First-principles data

According to r2SCAN+D3(BJ), Cl3Cu (C2/m) (remark: not the ground state) has a mean distance from the Cl site to its 2 nearest neighbours of 2.330 Å.
At the rVV10 level, CdClSb (P21/m) shows a mean distance from the Cl site to its 2 nearest neighbours of 2.689 Å.
At the r2SCAN level, Al2ClCuSe3 (Cm) shows a mean distance from the Cl site to its 2 nearest neighbours of 2.298 Å.